Computed values

Within HSE06-D3(BJ)//r2SCAN+rVV10, the etch step (*Ge)GeH2(OH) → *GeH + GeH(OH)(g) (GeH(OH) leaving) on Ge(111), with one H on each top Ge atom (1.25 nm² cell) (remark: its k-points omit Γ, so the gap may be too wide) is found to have a lowest unoccupied level of the slab (after the step, with any gaseous product gone, relative to vacuum) of -3.06 eV. Within r2SCAN, Coᵢ in orthorhombic Si₂CN₄ [Aea2] (remark: a lower state may be missing) is found to have a unpaired electrons (charge +2) of 3, a unpaired electrons (charge +1) of 2, a unpaired electrons (charge 0) of 1, a unpaired electrons (charge -2) of 1, a unpaired electrons (charge -3) of 0.0 and a local moment on the Co atom (charge +2, in its PAW sphere) of 2.54 μB. Within RPBE on r2SCAN geometries, Ag impurity in hexagonal Pd₂Si [P6̄2m] (rich limits set by the pure elements or spontaneous vacancies, ignoring other compounds) (remark: not checked against measurements; this route is in doubt) is found to have an equilibrium activation energy of diffusion as an interstitial, from its most stable site (Pd-rich) of 4.07 eV and an equilibrium activation energy of diffusion as an interstitial, from its most stable site (Si-rich) of 3.87 eV. The etch step (*O)2SiF2 + HF(g) → (*O)SiF3 + *OH (HF breaking the Si-O back bond, with a neighbouring group of the surface as the proton's relay; once the site has reacted with 1 HF) on amorphous SiO2 with 1.4 free OH per nm² (at the Si that starts bonded to F at 1.58, F at 1.58, O at 1.59 and O at 1.60 Å, whose 1.60 Å bond breaks, 1.45 nm² cell) was studied in rev-vdW-DF2//r2SCAN+rVV10 (remark: not checked against measurements; one patch of a glass that a learned potential made; one site of one small amorphous model; the surface is metastable, as it has a lower form), where its adsorption energy before reaction (negative if bound) equals -0.43 eV and its reaction energy (from the separated reactants to the product, at the best site found) equals -0.57 eV. P on Se's site in MgZn3Se4 [P-43m] (an ordered alloy, in the growth that favours it most, with chemical potentials relative to the elements of -0.4 eV for P and -1.5 eV for Se) was studied in r2SCAN with HSE06 band edges (remark: the defect may not keep this charge in a larger cell; an unsure finite-size correction; not checked against measurements), where its formation energy with Fermi level at valence band top (charge +4) equals 1.91 eV. the gas-phase dissociation Cu(dmae)2⁻ (rearranged) → Cu(dmae)⁻ + dmae (dmae: 2-dimethylaminoethoxo) was studied in ωB97M-V//ωB97X-D3(BJ) (remark: not checked against measurements), where its dissociation energy at 0 K equals 4.21 eV. Within HSE06, Ag_Zr in baddeleyite (ZrO₂) (charge +2, spin 1/2, about C1 symmetry, nucleus: O with 4 Zr at 2.16 to 2.28 Å, 2.54 Å from the atom with the most spin) (remark: a lower, rearranged state exists) is found to have a net p spin on the atom (in its PAW sphere) of 0.024 electrons. The La_Zr–V_O pair in ordered Hf₀.₅Zr₀.₅O₂ [Pc] (on the O site with 1 Hf + 2 Zr neighbours at a mean 2.11 Å, net spin 0 μB at charge -1 and 1 μB at charge -2) was studied in HISS (remark: one charge is never the lowest (negative U); such values missed their lab check), where its vertical photoionization energy (electron release from charge -2) equals 1.44 eV. The recoil ejection of SiHF2 from the surface of (110) face of silicon with every top atom singly terminated by hydrogen and a subsequent HF loading of 1.6 nm⁻² (kick along the outward normal to the group SiHF2 as a whole, which has 1 Si-Si bond to the surface and whose Si lies 0.91 Å below the highest atom, 1.25 nm² cell at 0 K) was studied in r2SCAN molecular dynamics (remark: not checked against measurements), where its outward kinetic energy left to the SiHF2 once it has escaped (estimated after a recoil of 4.869 eV) equals 0.04 eV and its outward kinetic energy left to the SiHF2 once it has escaped (estimated after a recoil of 5.595 eV) equals 1.25 eV. The B_Ga–Ca_Ga pair in GaN (charge -1) was studied in r2SCAN (remark: such values missed their lab check), where its initial-state N 1s binding-energy shift from the perfect crystal (one atom 1.1 Å from the defect's centre) equals -0.99 eV, its initial-state N 1s binding-energy shift from the perfect crystal (one atom 2.2 Å from the defect's centre) equals -1.16 eV, its initial-state N 1s binding-energy shift from the perfect crystal (mean over 2 atoms 2.7 Å from the defect's centre) equals 0.06 eV, its initial-state N 1s binding-energy shift from the perfect crystal (mean over 2 atoms 3.0 Å from the defect's centre) equals -1.50 eV and its initial-state N 1s binding-energy shift from the perfect crystal (one atom 3.6 Å from the defect's centre) equals -1.17 eV. H₂O adsorbed on the Mo(321) surface with 2.4 preadsorbed Cp ligands per nm² (1.67 nm² cell) was studied in optB88-vdW//rev-vdW-DF2 (remark: the same calculation in rev-vdW-DF2 missed its lab check on clean surfaces; the layer has a lower arrangement that the search missed; the clean surface's cell may differ in width), where its change in adsorption energy from the clean surface (positive if weaker) equals 0.24 eV. Within HSE06, the Zn_Ga–Zn_Ga pair in GaP (charge -1, spin 1/2, about C2v symmetry, nucleus: P with 4 Ga at 2.36 to 2.38 Å, 7.7 Å from the atom with the most spin, mean of 2 alike) (remark: probably depends on the cell's size; the isotropic part lacks core polarization) is found to have a principal ³¹P hyperfine value (smallest in size) of -1.44 MHz, a principal ³¹P hyperfine value (middle in size) of -1.85 MHz and a principal ³¹P hyperfine value (largest in size) of 32.7 MHz. Cr_In in InP (in its lowest form at each charge) was studied in HSE06, where its lowest principal value of the elastic dipole (positive if it expands the crystal) (charge -1, Fermi level at the valence band top) equals -6.0 eV, its middle principal value of the elastic dipole (positive if it expands the crystal) (charge -1, Fermi level at the valence band top) equals -1.9 eV and its highest principal value of the elastic dipole (positive if it expands the crystal) (charge -1, Fermi level at the valence band top) equals -1.9 eV. Within DD-r2SCAN, the Al_Si–C_N pair in beta-Si₃N₄ (in its lowest form at each charge) (remark: the pair may not be bound; the supercell may bias an open shell's anisotropy; not checked against measurements) is found to have a slope of the formation energy with tensile biaxial strain in the (001) plane (charge -1, Fermi level at the valence band top) of -173 meV/%, a slope of the formation energy with tensile strain under uniaxial stress along [100] (charge -1, Fermi level at the valence band top, minimum over orientations) of -61 meV/% and a slope of the formation energy with tensile strain under uniaxial stress along [100] (charge -1, Fermi level at the valence band top, maximum over orientations) of -37 meV/%. SiH3SiH2SiH2 adsorbed on Si-terminated IrSi(011) (axes b < a < c) precovered with 8.9 Cl per nm² (1.57 nm² cell) was studied in RPBE//rev-vdW-DF2 (remark: the same calculation in rev-vdW-DF2 missed its lab check on clean surfaces), where its formation energy (against SiH4(g) and H2(g)) equals 0.59 eV. a polar orthorhombic Hf₀.₅Zr₀.₅O₂(111) thin film (space group Pca2_1) with platinum (111) top and bottom electrodes shorted together (6 cation planes thick, ordered alloy, fcc Pt strained to fit the film, abrupt single-domain model, polarization counted from cubic fluorite, with 1/2 N added for each outermost cation at its top interface, polarized away from the top interface) was studied in RPBE on r2SCAN+rVV10 geometries (remark: not checked against measurements; an electrode reconstructed), where its out-of-plane electric field in the film (negative if it opposes the polarization) equals -2.7 MV/cm. substitutional In on an Al site near the amorphous Al₂O₃/amorphous InGa₃Zn₂O₈ interface (0.1 Å into the amorphous InGa3Zn2O8 from interface 1, at a site bonded to 5 O) was studied in r2SCAN (remark: one site in one model; shallow levels aren't counted), where its stable charge across the gap of amorphous InGa3Zn2O8 equals 0.00 e. the reaction CF3C(O)O* → CF2C(O)O* + F* on Ir(111) precovered with 5.8 O per nm² (1.03 nm² cell) was studied in harmonic transition-state theory on r2SCAN+rVV10//rev-vdW-DF2 (remark: the same calculation in rev-vdW-DF2 missed its lab check on clean surfaces' barriers), where its log10 of the forward rate constant in s⁻¹ (200 °C) equals -10.0, its log10 of the forward rate constant in s⁻¹ (300 °C) equals -6.0, its log10 of the forward rate constant in s⁻¹ (400 °C) equals -3.1 and its log10 of the backward rate constant in s⁻¹ (300 °C, per site at unit coverages) equals -1.9. Within PBEsol, Co [Fm-3m] (in tension along [111], other stresses relaxed) is found to have a stiffness of the softest long-wavelength acoustic wave (at 7.5% tensile strain) of 45.8 GPa and a stiffness of the softest long-wavelength acoustic wave (at 10% tensile strain) of 33.9 GPa. subsurface interstitial S under the Si-terminated PtSi(011) surface (axes b < a < c, 1.3 S atoms/nm², most stable site up to 2.37 Å deep) was studied in BEEF-vdW on rescaled rev-vdW-DF2 geometries (remark: the same calculation in rev-vdW-DF2 missed its lab check on pure metals; a host atom moved far off its site; metastable, as a structure with a displaced host atom lies lower), where its absorption energy (S taken from gaseous H2S minus H2, negative if exothermic) equals 3.02 eV and its energy relative to S on the surface equals 3.94 eV. The F_O–F_O pair in o-HfO₂ [Pca2₁] (charge -1, spin 1/2, on the O site with 3 Hf at a mean 2.10 Å and the O site with 4 Hf at a mean 2.18 Å, about C1 symmetry, nucleus: Hf with 7 O at 2.03 to 2.27 Å, 5.87 Å from the atom with the most spin) was studied in PBEsol on HSE06 geometries (remark: this charge is never the stable one; the electron may be partly the host's own), where its net spin on the atom (in its Voronoi cell) equals 0.004 electrons. B substituting for Si at the coincidence interface of Si-terminated CoSi₂(111) with bcc Ta(110) (one solute atom per 1.22 nm², matched at 5:8 surface cells, rotated by 24.7°, Ta strained by 0.5% and -1.5%) was studied in RPBE (remark: not checked against measurements; an idealized interface, with no sites tried inside the Ta), where its segregation energy from a substitutional site in bulk CoSi2 (negative if bound) (most stable site) equals -1.20 eV. The reaction Ti-O + H2S → Ti-SH + H-O of one molecule with one Ti-O bond in amorphous phase of TiO₂ (at one 1.88 Å bond picked for a low transition state, with the attacked Ti bonded to 6 O, and the leaving O to 3 Ti at angles of 94° and 131° to the bond, with the molecule beside it, before it reacts) was studied in r2SCAN+rVV10 (remark: a learned potential made the glass; other bonds change too), where its Bader charge of the attacked Ti equals 2.26 e, its Bader charge of the leaving O equals -1.17 e, its Bader charge of the molecule's S equals 0.09 e and its Bader charge of the transferred H equals 0.01 e. Within ωB97M-V//ωB97X-D3(BJ), the gas-phase dissociative electron attachment e⁻ + YH(OiPr)2 → Y(OiPr)2⁻ + H (remark: not checked against measurements) is found to have a thermochemical threshold energy at 0 K of 2.21 eV. Within r2SCAN + T-matrix and Boltzmann transport, Mn_In in c-In₂O₃ (C2-symmetric In site, charge +1, 3 unpaired electrons, no free-carrier scattering, 1e20 defects/cm³) (remark: this method missed its lab check on dopants that give free carriers; the defect's scattering is probably a little low; leaves out scattering by the defect's spin or reorientation) is found to have a lattice thermal conductivity at 200 K of 20.5 W/(m K), a lattice thermal conductivity at 400 K of 9.14 W/(m K) and a lattice thermal conductivity at 600 K of 6.13 W/(m K). Within r2SCAN, a C vacancy near the Al₂O₃/4H-SiC(0001) interface (4.0 Å into the 4H-SiC from interface 1, the Si face, (0001), of 4H-SiC against Al2O3, at a site bonded to 4 Si) (remark: one site in one model; the same calculation in HSE06 missed its lab check) is found to have a transition level above valence band of 4H-SiC (+2/+1) of 1.09 eV, a transition level above valence band of 4H-SiC (+1/0) of 1.30 eV, a transition level above valence band of 4H-SiC (0/-1) of 2.32 eV and a transition level above valence band of 4H-SiC (-1/-2) of 2.38 eV. Within r2SCAN, an In atom (bonded to 5 O; 3.90 Å from the defect) at an O vacancy holding two H (charge 0; as one H on metal and a hydroxyl; the missing O was bonded to 3 In; nearest metals In at 2.0 Å, In at 2.2 Å, In at 2.3 Å, Zn at 3.0 Å and In at 3.2 Å) in InGaZnO₄ (amorphous) (remark: such values missed their lab check, which had only other elements; a learned potential made the glass; includes a lasting rearrangement of the glass; the sign means little, as η is near 1) is found to have a quadrupole coupling C_Q of ¹¹⁵In of 272 MHz and a field-gradient asymmetry η of 0.92. Within RPBE//r2SCAN+rVV10, ZrN (100) surface, bare before adsorption, with 2.4 × 10¹⁴ H atoms/cm² adsorbed (0.84 nm² cell) is found to have a work function of 3.84 eV and a change in work function from the unmodified surface of 1.71 eV. Within PBE0-D3(BJ) on r2SCAN+rVV10 geometries, the reaction Si-N + H2 → Si-H + H-N of one molecule with one Si-N bond in amorphous phase of Hf₂Si₂O₅N₂ (at one 1.68 Å bond picked for a low transition state, with the attacked Si bonded to 2 O and 2 N, and the leaving N to 2 Si and 1 Hf at angles of 121° and 128° to the bond) (remark: barely checked against measurements; a learned potential made the glass; other bonds change too; probably about 0.2 eV too low, to judge by coupled cluster on molecules; the search is unsure in glasses with a metal; the attacked bond doesn't fully break) is found to have a transition-state energy (relative to the free gas and the empty glass) of 1.32 eV. An O atom (bonded to 1 In, 1 Ga and 1 Zn; 2.97 Å from the defect) at an O vacancy holding one H (charge +1; as H on metal; the missing O was bonded to 2 In and 2 Zn; nearest metals Zn at 2.0 Å, In at 2.3 Å, In at 2.3 Å, Zn at 3.0 Å and Zn at 3.1 Å) in a-InGaZnO (In:Ga:Zn = 2:1:3) was studied in HSE06 on r2SCAN geometries (remark: such values missed their lab check; a learned potential made the glass), where its quadrupole coupling C_Q of ¹⁷O equals 5.42 MHz. Within HSE06, a P vacancy near the interface between HfO₂ and In-terminated InP(001) (4.9 Å into the InP from interface 2, the lower cation-terminated (001) face of InP against HfO2, at a site bonded to 4 In) (remark: one site in one model; shallow levels aren't counted) is found to have a stable charge with the Fermi level at the VBM of InP of 1 e and a stable charge with the Fermi level at the CBM of InP of -1 e. A C atom (in C3H9Si; bonded to 3 H and Si, and to Ta of the surface; one of 2 alike) of the adsorbed product of the step SiHMe3 → SiMe3* + H* on bare Ta(110) (coverage 0.81 per nm²) was studied in r2SCAN ΔSCF on r2SCAN+rVV10 geometries (remark: not checked against measurements; the product may have lower forms), where its core-level C 1s binding-energy shift (relative to C bonded to 3 H and Si in gaseous SiHMe3, after adding the adsorbate-free surface's work function) equals -1.14 eV, its initial-state part of the C 1s shift (relative to C bonded to 3 H and Si in gaseous SiHMe3, after adding the adsorbate-free surface's work function) equals 1.84 eV and its final-state (screening) part of the C 1s shift (relative to C bonded to 3 H and Si in gaseous SiHMe3, after adding the adsorbate-free surface's work function) equals -2.98 eV.